| Compound | Symmetry | Method | Largest longitudinal piezoelectric voltage coefficient [mV m/N] | Largest coupling of a longitudinal thickness vibration [%] | Largest coupling of a shear thickness vibration [%] | Largest harvesting figure e31,f²/ε [GPa] |
|---|---|---|---|---|---|---|
| NiCoV4O12 | P1 | r2SCAN+U, with HSE06's ε∞ | 3.9 | 0.0 | 0.0 | 0.0 |